Computed values

Formula & Symmetry & System & Method & Remark & Result \\
\hline
AlB2-type tantalum diboride & - & - & optB88-vdW & - & density of states within about 0.4 eV of the Fermi level 0.342 states/eV per atom \\
ZrMn$_6$AlSn$_5$ & #187 & Sb$_{\mathrm{Sn}}$ center (site 2 of 4), 6.67% Sb & DFT-PBEsol & doubtful: the average over energy may be far from the value at the Fermi level itself, and can even change the other way & density of states within about 0.4 eV of the Fermi level 0.600 states/eV per atom; spin polarisation near the Fermi level 5.55 % \\